| crystal | symmetry | system | method | density of electronic states g(E) within roughly 0.4 eV on either side of the Fermi level [states/eV per atom] |
|---|---|---|---|---|
| Pd$_6$Ge$_2$As | P31m, No. 157 | lead substituting for germanium, substitution level 1/12 | r²SCAN+rVV10 | 0.257 |
| V2CuAl | P4/mmm | neutral Al-on-V antisite, 32-atom cell | HSEsol | 0.534 |
| D1a WNi$_4$ | - | - | HSEsol | 0.534 |
| ScHf$_2$Pt$_2$ | P4/mbm, No. 127 | - | PBEsol | 0.920 |